Calculated properties

Task: estimate the PBEsol on HSE06 geometries result for Lu on Hf's site next to W on Hf's site in monoclinic HfO2 (space group P21/c) (charge -1, spin 1, about C1 symmetry, nucleus: O with 2 Hf at 2.04 to 2.10 Å and 1 W at 2.07 Å, 2.07 Å from the atom with the most spin).
Answer: Fermi contact hyperfine coupling a_iso of ¹⁷O 3.06 MHz, anisotropic ¹⁷O hyperfine coupling constant b (A∥ = a + 2b) -2.67 MHz, nuclear quadrupole coupling constant of ¹⁷O -2.74 MHz and site spin magnetisation (Voronoi-cell integration) 0.089 electrons